BEEF-vdW on rev-vdW-DF2 geometries predicts that an ordered monolayer of the thiol C2H6S (R-SH → RS* + ½ H2, R = ethyl) on bare Al(111) (3.63 molecules per nm², 1 per cell) (remark: this kind of calculation missed its lab check; such changes were mostly too negative; a thicker slab binds a little more weakly) has a work function difference (coated minus uncoated) of -0.77 eV.